Computed values

α-AlF$_{3}$(01$\bar{1}$2) with one extra AlF$_{3}$ formula unit, reaction Al(acnac)3* → Al(acnac)3(g) (acnac = 4-iminopent-2-en-2-olate) at the added Al atom (originally bonded to 5 F), 1.92 nm^2 surface supercell
functional: RPBE//r2SCAN+rVV10
remark: not checked against measurements; a state may be metastable; crowded by its periodic images
etch product desorption energy: 0.66 eV